DFT results

Calculations on rhombohedral La2Rh3Ge (space group R-3m, No. 166) (-3% equibiaxial strain in (0001)) with DFT-HSE06 yield a calculated electronic band gap of 0.00 eV.